Computed values

BEEF-vdW gives NiPtGe in P4/nmm, No. 129 a formation energy of -0.36 eV per atom.